First-principles data

| formula | functional | remark | vacuum work function of the separated metal slab [eV] | rigid work of separation [J/m2] |
|---|---|---|---|---|
| CuFe on amorphous HfO2 | r²SCAN | a learned potential made the glass | 4.223 | 1.277 |